[Ga(C6H8N3O2)(H2O)3]²⁺ in aqueous solution, octahedral, singlet, ligand bound by 1 amine N, 1 carboxyl O and 1 ring N, protonated at ring N; ligand, in any protonation state: L-histidinate by ωB97M-V/SMD//B3LYP-D4 with no outer waters → Ga–O(carboxyl) Wiberg bond index 0.45, WBI(Ga–N_ring) 0.48, Ga–ligand Wiberg bond order (amine N donor) 0.43, minimum Ga–water Wiberg bond order 0.36, max. WBI(Ga–OH2) 0.38